DFT results

According to GFN1-xTB (tight binding), Al₂Ga₂NPAs₂ [C2] has a Voigt–Reuss–Hill shear modulus of 35.42 GPa, a polycrystalline Young's modulus (Hill) of 90.95 GPa, a mixing energy relative to Ga₄NPAs₂ and Al₄NPAs₂ in the I4̄2m structure of -46.65 meV per atom, a ν (Hill average) of 0.284, a theoretical Vickers hardness (H_v, empirical model) of 5.349 GPa and a speed of sound (longitudinal, polycrystalline) of 5.316 km s⁻¹.

At the PET-MAD-S 1.6 (machine-learned potential) level, CaPdCuGa₂ [I4̄m2] shows a Voigt–Reuss–Hill shear modulus of 20.19 GPa, a polycrystalline Young's modulus (Hill) of 55.92 GPa, an elastic modulus C11 of 116.3 GPa, an elastic modulus C12 of 43.36 GPa, an elastic modulus C13 of 78.86 GPa and an elastic modulus C33 of 105.3 GPa.

According to MACE-MPA-0 (machine-learned potential), Hf₃V₃Ag₄ [Amm2] has a Voigt–Reuss–Hill shear modulus of 30.04 GPa, a polycrystalline Young's modulus (Hill) of 81.64 GPa, a max. Γ phonon freq. (computed cell) of 172.8 cm-1, a mixing energy relative to V₃Ag₂ and Hf₃Ag₂ in the I4/mmm structure of -16.01 meV per atom, a ν (Hill average) of 0.359 and a speed of sound (longitudinal, polycrystalline) of 3.608 km s⁻¹.

According to PET-OMat-S (machine-learned potential), Co₅Pt₂Pd [R3m] has a Voigt–Reuss–Hill shear modulus of 95.01 GPa, a polycrystalline Young's modulus (Hill) of 244.6 GPa, an elastic modulus C11 of 355.9 GPa, an elastic modulus C12 of 137.2 GPa, an elastic modulus C13 of 99.71 GPa and an elastic modulus C33 of 341.6 GPa.

At the PET-OMat-S (machine-learned potential) level, Sr₄NiS₆ [R3̄c] shows a Voigt–Reuss–Hill shear modulus of 23.19 GPa, a polycrystalline Young's modulus (Hill) of 59.19 GPa, an elastic modulus C11 of 74.40 GPa, an elastic modulus C12 of 31.12 GPa, an elastic modulus C13 of 24.09 GPa and an elastic modulus C33 of 89.84 GPa.

At the rVV10 level, KC₂N₅H₄O₆ [P1] shows a Voigt–Reuss–Hill shear modulus of 5.94 GPa, a polycrystalline Young's modulus (Hill) of 16.23 GPa and a ν (Hill average) of 0.366.

According to PET-OMat-S (machine-learned potential), AgInZrTe₃ [P2₁/m] has a Voigt–Reuss–Hill shear modulus of 11.60 GPa, a polycrystalline Young's modulus (Hill) of 29.94 GPa, a ν (Hill average) of 0.291, a speed of sound (longitudinal, polycrystalline) of 2.490 km s⁻¹, a shear sound speed (polycrystalline) of 1.353 km s⁻¹ and a Debye temperature from elastic wave velocities of 143.9 K.

According to MACE-MPA-0 (machine-learned potential), Cu2PtNiAl4 [P4/mmm] has a Voigt–Reuss–Hill shear modulus of 35.73 GPa, a polycrystalline Young's modulus (Hill) of 99.65 GPa, an elastic modulus C11 of 171.5 GPa, an elastic modulus C12 of 157.7 GPa, an elastic modulus C13 of 149.9 GPa and an elastic modulus C33 of 162.0 GPa.

According to PET-MAD-S 1.6 (machine-learned potential), Hf3ZrGaSi [C2] has a Voigt–Reuss–Hill shear modulus of 73.39 GPa, a polycrystalline Young's modulus (Hill) of 179.7 GPa, a max. Γ phonon freq. (computed cell) of 304.9 cm-1, a mixing energy relative to Zr₄GaSi and Hf₄GaSi in the I422 structure of 1.759 meV per atom, a ν (Hill average) of 0.224 and a speed of sound (longitudinal, polycrystalline) of 4.456 km s⁻¹.

At the SevenNet-l3i5+D3(BJ) (machine-learned potential) level, Ca₂ScBiO₆ [P2₁/c] shows a Voigt–Reuss–Hill shear modulus of 70.55 GPa, a polycrystalline Young's modulus (Hill) of 181.0 GPa, a ν (Hill average) of 0.282, a speed of sound (longitudinal, polycrystalline) of 6.509 km s⁻¹, a shear sound speed (polycrystalline) of 3.584 km s⁻¹ and a Debye temperature from elastic wave velocities of 505.7 K.

According to PET-OMat-S (machine-learned potential), CaLa₂As₂ [P4/mbm] has a Voigt–Reuss–Hill shear modulus of 34.27 GPa, a polycrystalline Young's modulus (Hill) of 84.49 GPa, an elastic modulus C11 of 96.36 GPa, an elastic modulus C12 of 29.45 GPa, an elastic modulus C13 of 30.44 GPa and an elastic modulus C33 of 100.7 GPa.

At the MACE-MPA-0 (machine-learned potential) level, Sc₅As₄Se [Immm] shows a Voigt–Reuss–Hill shear modulus of 58.41 GPa, a polycrystalline Young's modulus (Hill) of 140.9 GPa, a ν (Hill average) of 0.206, a speed of sound (longitudinal, polycrystalline) of 5.700 km s⁻¹, a shear sound speed (polycrystalline) of 3.467 km s⁻¹ and a Debye temperature from elastic wave velocities of 415.8 K.

At the MACE-MPA-0 (machine-learned potential) level, Ir₄YBiO₁₂ [C2/m] shows a Voigt–Reuss–Hill shear modulus of 44.10 GPa, a polycrystalline Young's modulus (Hill) of 118.2 GPa, a max. Γ phonon freq. (computed cell) of 586.6 cm-1, a mixing energy relative to Ir₂BiO₆ and Ir₂YO₆ in the P3̄1m structure of -1.975 meV per atom, a ν (Hill average) of 0.340 and a speed of sound (longitudinal, polycrystalline) of 4.513 km s⁻¹.

According to SevenNet-0 (machine-learned potential), SrMg5Pd2 [Immm] has a Voigt–Reuss–Hill shear modulus of 17.23 GPa, a polycrystalline Young's modulus (Hill) of 45.93 GPa, a ν (Hill average) of 0.333, a speed of sound (longitudinal, polycrystalline) of 4.258 km s⁻¹, a shear sound speed (polycrystalline) of 2.131 km s⁻¹ and a Debye temperature from elastic wave velocities of 250.0 K.

At the MACE-MPA-0 (machine-learned potential) level, ZrPt₄Hg₃Au [Fmm2] (remark: doubtful: it relaxed to a cell whose proportions differ from the given one's by over 8%) shows a Voigt–Reuss–Hill shear modulus of 23.97 GPa, a polycrystalline Young's modulus (Hill) of 68.19 GPa, a max. Γ phonon freq. (computed cell) of 166.4 cm-1, a mixing energy relative to ZrPt₄Au₄ and ZrPt₄Hg₄ in the I4/mmm structure of -8.766 meV per atom, a ν (Hill average) of 0.422 and a speed of sound (longitudinal, polycrystalline) of 3.229 km s⁻¹.

At the DFT (PBEsol) level, KLi₂As [Pmmn] shows a Voigt–Reuss–Hill shear modulus of 13.44 GPa, a polycrystalline Young's modulus (Hill) of 33.31 GPa, a ν (Hill average) of 0.239, a speed of sound (longitudinal, polycrystalline) of 4.122 km s⁻¹, a shear sound speed (polycrystalline) of 2.414 km s⁻¹ and a Debye temperature from elastic wave velocities of 280.1 K.